{"compound": "CaIrGaAl", "space_group": "Cmc21", "method": "DFT-r2SCAN", "mean Bader charge (Ca) [e]": 1.39, "mean Bader charge (Ir) [e]": -2.84, "mean Bader charge (Ga) [e]": -0.02, "mean Bader charge (Al) [e]": 1.47}
{"compound": "YPtGa5", "space_group": "P4/mmm", "method": "DFT-r2SCAN", "mean Bader charge (Y) [e]": 1.53, "mean Bader charge (Pt) [e]": -1.43, "mean Bader charge (Ga) [e]": -0.02}
{"compound": "FePdCl5", "space_group": "C2/c", "method": "r2SCAN+U+rVV10", "mean Bader charge (Fe) [e]": 1.59, "mean Bader charge (Pd) [e]": 0.74, "mean Bader charge (Cl) [e]": -0.47}
{"compound": "Cu6GaSn", "space_group": "P-6m2", "method": "DFT-r2SCAN", "mean Bader charge (Cu) [e]": -0.08, "mean Bader charge (Ga) [e]": 0.20, "mean Bader charge (Sn) [e]": 0.26}
{"compound": "LiVO(PO4)·2H2O", "space_group": "Cmce", "method": "r2SCAN+U", "mean Bader charge (Li) [e]": 0.91, "mean Bader charge (V) [e]": 2.16, "mean Bader charge (H) [e]": 0.62, "mean Bader charge (P) [e]": 3.88, "mean Bader charge (O) [e]": -1.35}
{"compound": "Zr9Zn4O3", "space_group": "P63/mmc", "method": "DFT-r2SCAN", "mean Bader charge (Zr) [e]": 0.84, "mean Bader charge (Zn) [e]": -0.78, "mean Bader charge (O) [e]": -1.49}
{"compound": "C6N3S2F8", "space_group": "P-1", "method": "r2SCAN+rVV10", "mean Bader charge (C) [e]": 1.26, "mean Bader charge (N) [e]": -1.26, "mean Bader charge (S) [e]": 0.72, "mean Bader charge (F) [e]": -0.65}
{"compound": "C10H10Cl2N2O", "space_group": "P-1", "method": "r2SCAN+rVV10", "mean Bader charge (C) [e]": 0.24, "mean Bader charge (H) [e]": 0.10, "mean Bader charge (O) [e]": -1.23, "mean Bader charge (N) [e]": -0.88, "mean Bader charge (Cl) [e]": -0.24}